Simulation summary

gaseous RuF2(NH2)⁻, anion of: amidodifluororuthenium by ωB97M-V//ωB97X-D3(BJ) → multiplicity of the electronic ground state 3
gaseous Ti(SH), name: (sulfanyl)titanium by ωB97M-V//ωB97X-D3(BJ) → multiplicity of the electronic ground state 4
gaseous Mo(cod), name: (1,5-cyclooctadiene)molybdenum by ωB97M-V//ωB97X-D3(BJ) → multiplicity of the electronic ground state 3
gaseous Ir(C5Me5)(CO)⁻, anion of: carbonyl(pentamethylcyclopentadienyl)iridium by ωB97M-V//ωB97X-D3(BJ) → multiplicity of the electronic ground state 2
gaseous ReH3, name: rhenium trihydride by ωB97M-V//ωB97X-D3(BJ) (remark: a ground state's spin is unsure) → multiplicity of the electronic ground state 5
gaseous RuF2(OH)⁺, cation of: difluoro(hydroxo)ruthenium by ωB97M-V//ωB97X-D3(BJ) → multiplicity of the electronic ground state 3
gaseous ZrMe⁻, anion of: methylzirconium by ωB97M-V//ωB97X-D3(BJ) → multiplicity of the electronic ground state 3
gaseous W(NtBu)(NMe2)2⁻, anion of: (tert-butylimido)bis(dimethylamido)tungsten by ωB97M-V//ωB97X-D3(BJ) → multiplicity of the electronic ground state 2
gaseous Mo(O)H⁻, anion of: hydridooxomolybdenum by ωB97M-V//ωB97X-D3(BJ) (remark: a ground state's spin is unsure) → multiplicity of the electronic ground state 5
gaseous Ru(MeCp)(dmpd)⁻, rearranged, anion of: (2,4-dimethylpentadienyl)(methylcyclopentadienyl)ruthenium by ωB97M-V//ωB97X-D3(BJ) (remark: the ion is at best metastable) → multiplicity of the electronic ground state 2
gaseous FeI3⁻, anion of: iron triiodide by ωB97M-V//ωB97X-D3(BJ) → multiplicity of the electronic ground state 5
gaseous PtCl4 by ωB97M-V//PBE0-D3(BJ) → ground-state spin multiplicity (2S+1) 3